## Au located at the Σ7 (321)[-111] symmetrical tilt grain boundary in body-centred cubic Mo, Γ = 1/0.93 atoms/nm²
DFT-r2SCAN results
remark: not checked against measurements
solute energy at the most stable free-surface site on either side of the fracture, relative to substitutional solution in bulk Mo (negative = segregates): -2.20 eV